Simulation summary

- Ba2FeMoO6 (P4/mmm): GGA-PBEsol enthalpy of formation -2.35 eV/atom
- LaSH (P4/nmm): r²SCAN+rVV10 theoretical lowest direct bandgap 0.326 eV
- CoPt<sub>3</sub>Cu<sub>3</sub> (Imm2), biaxially strained by +1.5% in the (001) plane: GGA-PBEsol cell volume per atom 13.2 A^3/atom
- Ba<sub>3</sub>Zr<sub>3</sub>In<sub>2</sub>C<sub>2</sub> (P-4m2): rev-vdW-DF2 enthalpy of formation 0.09 eV/atom